When triclinic Lu2MoO4(SeO3)2 [P-1, No. 2] is calculated with r²SCAN, the volume is 13.0 Å^3/atom.

We ran HSE06 on tetragonal BaCu2F6 [I422, No. 97] and found that its calculated energy gap is 4.54 eV.